compound & space group & case & functional & remark & added thermal resistivity at 300 K [m K/kW] \\
\hline
beta-silicon nitride & P63/m & point defect C_i, charge state -2, free-carrier scattering neglected, defect concentration 1 × 10²⁰ cm⁻³, directionally averaged & PBEsol (partly with r2SCAN force constants) + T-matrix and Boltzmann transport & the same calculation in r2SCAN missed its lab check on dopants that give free carriers; the defect's scattering is probably a little low; this method makes the pure crystal's conductivity far too high & 7.4 \\